Simulation summary

We ran vdW-DF-cx on MnPtTe₂ (Pmma) and found that its electronic DOS in a window of about ±0.2 eV centered on the Fermi energy is 0.681 states/eV per atom, its DOS spin polarization near EF is -15.68 % and its maximum atom-resolved spin moment is 3.170 Bohr magnetons.

When AgCu₂AuSn₂ (I4mm) (+1% (100) biaxial strain) is calculated with GGA-PBE, the electronic DOS in a window of about ±0.2 eV centered on the Fermi energy is 0.341 states/eV per atom, the strain energy per atom is 1.442 meV atom⁻¹ and the average in-plane stress (tensile positive) is 1.128 GPa.

When La₂IrAuSi₂ (Imm2) (-3% uniaxial strain parallel to [100]) is calculated with optB88-vdW, the electronic DOS in a window of about ±0.2 eV centered on the Fermi energy is 0.692 states/eV per atom.

We ran LDA on Hf₂P₃I₃ (Pm) (+0.8% (001) biaxial strain) and found that its electronic DOS in a window of about ±0.2 eV centered on the Fermi energy is 0.182 states/eV per atom.

When CuAlNBr (R3m) (with the lattice vectors of CuAlNCl) is calculated with GGA-PBE, the electronic DOS in a window of about ±0.2 eV centered on the Fermi energy is 0.413 states/eV per atom and the average Fermi velocity is 2.759 10⁵ m/s.

When CuCd2GaS4 (Cm) (on the lattice of CuCd2GaSe4) is calculated with WC, the electronic DOS in a window of about ±0.2 eV centered on the Fermi energy is 0.025 states/eV per atom.

We ran GGA-PBE on TaC (Fm-3m) (with the lattice vectors of ZrC) and found that its electronic DOS in a window of about ±0.2 eV centered on the Fermi energy is 0.373 states/eV per atom and its average Fermi velocity is 8.494 10⁵ m/s.

We ran GGA-PBE on Sr2TiNbO6 (P4/mmm) (+1.5% biaxial strain in the (001) plane) and found that its electronic DOS in a window of about ±0.2 eV centered on the Fermi energy is 0.217 states/eV per atom, its strain energy per atom is 6.085 meV atom⁻¹ and its average in-plane stress (tensile positive) is 5.105 GPa.

We ran r²SCAN on B2 MgSc (Pm-3m) (-1% uniaxial strain parallel to [110]) and found that its electronic DOS in a window of about ±0.2 eV centered on the Fermi energy is 1.071 states/eV per atom, its average Fermi velocity is 3.555 10⁵ m/s, its strain energy per atom is 0.498 meV atom⁻¹ and its tension-positive uniaxial stress is -0.722 GPa.

When monoclinic CoGe is calculated with GGA-PBEsol, the electronic DOS in a window of about ±0.2 eV centered on the Fermi energy is 0.580 states/eV per atom.

When BaCd₃O₄ (Pm-3m) is calculated with GGA-PBEsol, the electronic DOS in a window of about ±0.2 eV centered on the Fermi energy is 0.149 states/eV per atom.

We ran GGA-PBEsol on Heusler MnNi₂Ge (+3% uniaxial strain parallel to [001]) and found that its electronic DOS in a window of about ±0.2 eV centered on the Fermi energy is 0.665 states/eV per atom, its average Fermi velocity is 3.964 10⁵ m/s, its DOS spin polarization near EF is -25.61 %, its maximum atom-resolved spin moment is 3.240 Bohr magnetons, its strain energy per atom is -0.244 meV atom⁻¹ and its tension-positive uniaxial stress is -0.228 GPa.